Simulation summary

Calculations on a Si vacancy with added 2 H near the interface of pseudomorphic Si0.75Ge0.25 on Si(001) (3.4 Å into the Si from interface 1) with r²SCAN (remark: one site in one model; not checked against measurements) yield an energy of reaction for passivation, with the atomic chemical potential fixed by H2 molecules and EF at the centre of the Si0.75Ge0.25 band gap (negative if energy is released) of -1.49 eV.

Calculations on substitutional N on the O site plus added H near the a-SiO2/a-InGaZnO4 heterointerface (interface model 2) (depth in a-InGaZnO4 = 1.5 Å, relative to interface 1) with HISS (remark: one site in one model; the defect moves or rebonds away from this site; an unsure charge correction; the passivant doesn't stay bonded at the defect; a nearby site is lower; a lower state of another sort isn't counted; includes a wider rearrangement of the stack; its depth differs with its charge; not checked against measurements) yield a passivation energy with respect to molecular H2 for EF at midgap of amorphous InGaZnO4 (exothermic < 0) of -1.57 eV.

With HSE, we obtain for V_O with added H near the a-Al2O3/a-InGaZnO4 interface (depth in a-InGaZnO4 = 2.5 Å, relative to interface 2) (remark: one site in one model; the defect moves or rebonds away from this site; a lower state of another sort isn't counted; a lower structure may be missing; the passivant doesn't stay bonded at the defect; includes a wider rearrangement of the stack; not checked against measurements) a passivation energy with respect to molecular H2 for EF at midgap of amorphous InGaZnO4 (exothermic < 0) of -1.41 eV.

Calculations on an H-decorated V_Si near the Si3N4/Si(001) interface (d_int = 3.8 Å (in Si, from interface #1)) with r²SCAN (remark: one site in one model; the defect moves or rebonds away from this site; includes a wider rearrangement of the stack; its rebonding leaves an atom further out short of a bond; the passivant doesn't stay bonded at the defect; not checked against measurements) yield a passivation reaction energy ΔEr (products minus reactants, H2 molecules as the atom reservoir, EF at mid-gap of Si) of -0.27 eV.

With HSE, we obtain for an O-vacancy–H complex near the interface of non-crystalline Al2O3 on ZnO(11-20) (depth in a-Al2O3 = 0.5 Å, relative to interface 1) (remark: one site in one model; a lower structure may be missing; the passivant doesn't stay bonded at the defect; its depth differs with its charge; not checked against measurements) an energy of reaction for passivation, with the atomic chemical potential fixed by H2 molecules and EF at the centre of the ZnO band gap (negative if energy is released) of -1.24 eV.

With r²SCAN, we obtain for substitutional C on an O site with added H near the amorphous Al2O3/amorphous In3GaZn2O8 interface (depth in a-In3GaZn2O8 = 5.3 Å, relative to interface 1) (remark: one site in one model; includes a wider rearrangement of the stack; an unsure charge correction; the passivant doesn't stay bonded at the defect; its depth differs with its charge; not checked against measurements) a passivation energy with respect to molecular H2 for EF at midgap of amorphous In3GaZn2O8 (exothermic < 0) of -1.44 eV.

With r²SCAN, we obtain for a V_N–2H complex near the Si2N2O/Si(001) interface (d_int = 0.2 Å (in Si, from interface #1)) (remark: one site in one model; the passivant doesn't stay bonded at the defect; not checked against measurements) a passivation reaction energy ΔEr (products minus reactants, H2 molecules as the atom reservoir, EF at mid-gap of Si) of -0.45 eV.

Calculations on a Si dangling bond (backed by three N) after H addition, near the Si3N4/GaN(1-100) interface (depth in a-Si3N4 = 4.5 Å, relative to interface 1) with r²SCAN (remark: one site in one model; a lower structure may be missing; not checked against measurements) yield an energy of reaction for passivation, with the atomic chemical potential fixed by H2 molecules and EF at the centre of the GaN band gap (negative if energy is released) of -0.22 eV.

Calculations on an O dangling bond (back-bonded to two Al atoms) with added H near the amorphous Al2O3/monolayer WSe2 interface (depth in a-Al2O3 = 1.3 Å, relative to interface 1) with r²SCAN+rVV10 (remark: one site in one model; the defect moves or rebonds away from this site; a lower structure may be missing; not checked against measurements) yield a passivation reaction energy (negative if exothermic) exchanging atoms with H2 molecules at a Fermi level at mid-gap of monolayer WSe2 of -0.45 eV.

Calculations on an O vacancy with added H near the interface of orthorhombic Hf0.5Zr0.5O2(100) on amorphous SiO2 (1.9 Å into the amorphous SiO2 from interface 1) with r²SCAN (remark: one site in one model; the passivant doesn't stay bonded at the defect; not checked against measurements) yield a passivation reaction energy with H2 molecules as atom reservoir (exothermic if negative), Fermi level at midgap of orthorhombic Hf0.5Zr0.5O2 of -0.95 eV.

Calculations on a Si dangling bond (backed by two Si and one Ge, a centre of the Pb family) with added H near the interface of Si0.5Ge0.5(001)/SiO2 interface with Si0.5Ge0.5 pseudomorphically strained to Si (located in Si0.5Ge0.5, interface 1 at a distance of 0.9 Å) with HSE (remark: one site in one model; a lower structure may be missing; this method missed its lab check) yield an energy of reaction for passivation, with the atomic chemical potential fixed by H2 molecules and EF at the centre of the Si0.5Ge0.5 band gap (negative if energy is released) of -1.09 eV.

With HSE, we obtain for S_Si + H near the SiO2/Si(001) interface (model 3) (d_int = 3.7 Å (in Si, from interface #1)) (remark: one site in one model; not checked against measurements) a passivation reaction energy ΔEr (products minus reactants, H2 molecules as the atom reservoir, EF at mid-gap of Si) of -0.65 eV.